| formula | theory | remark | result |
|---|---|---|---|
| Pt3Pd on amorphous ZrO2 | r2SCAN meta-GGA | a learned potential made the glass; this method failed a lab check: effective work function on HfO₂ | EWF 5.09 eV |
| film of Na₂O(111) [Fm3̄m] on Ba₃As₂O₈(0001) [R3̄m] | r2SCAN+rVV10 with HSE06 band edges | - | VBO (Na₂O − Ba₃As₂O₈) 1.25 eV; CBO (Na₂O − Ba₃As₂O₈) -1.43 eV |
| Cs₂SnCl₆(111) [Fm3̄m] covered by SrF₂(111) [Fm3̄m] | r2SCAN+rVV10 | - | work of separation 0.291 J m-2; d_min (film–substrate) 2.77 angstrom; interface dipole (ID) 0.616 eV |
| Fm-3m Au(110) on F-43m SiGe(110) | r2SCAN+rVV10 | - | d_min (film–substrate) 2.36 angstrom; interface dipole (ID) 0.0686 eV |